1. Co-atom interstitial in amorphous SiCN:H film material with hydrogen concentration of 39 at.%, charge +1, mean over cells' lowest sites: r2SCAN (remark: this method missed its lab check; the glass is a bond-switching model) distance from Co to its nearest atom 1.81 Å
2. aluminum (Al) [Fm-3m], Co on Al's site at the coherent twin boundary on (111): r2SCAN distance from Co to its nearest atom (on the site nearest the fault plane) 2.726 Å, distance from Co to its nearest atom (far from the fault) 2.719 Å, relaxation volume (far from the fault) -10.5 Å³
3. Co interstitial in carbon-doped oxide (SiCOH) with CH3:Si = 2:3, charge +1, mean over cells' lowest sites: r2SCAN (remark: this method missed its lab check; the glass is a bond-switching model) distance from Co to its nearest atom 2.02 Å
4. excess Co atom in non-crystalline SiO2, charge -1, mean over cells' lowest sites: r2SCAN (remark: this method missed its lab check; a learned potential made the glass) distance from Co to its nearest atom 1.87 Å
5. tungsten (W) [Im-3m], Co on W's site at the 1/2⟨111⟩ 71° mixed dislocation, Burgers vector 1/2⟨111⟩, line along ⟨111⟩, glide plane (110), one defect per 8.2 Å of line: PBEsol distance from Co to its nearest atom (at the core) 2.4 Å, Löwdin charge of Co (at the core) 0.38 e, distance of its best site from the core's centre 1.4 Å, excess Voronoi volume of its best site in the clean core -3.1 %
6. Co interstitial in amorphous SiOCN with an H content of 11%, charge -1, mean over cells' lowest sites: r2SCAN (remark: this method missed its lab check; the glass is a bond-switching model) distance from Co to its nearest atom 1.86 Å
7. Ir [Fm-3m], Co on Ir's site at the 1/2⟨110⟩ edge dislocation, Burgers vector 1/2⟨110⟩, line along ⟨112⟩, glide plane (111), one defect per 9.4 Å of line: PBEsol distance from Co to its nearest atom (at the core) 2.5 Å, Löwdin charge of Co (at the core) 0.34 e, Hirshfeld moment of Co (at the core) 0.80 μB, distance of its best site from the core's centre 2.6 Å, excess Voronoi volume of its best site in the clean core -1.9 %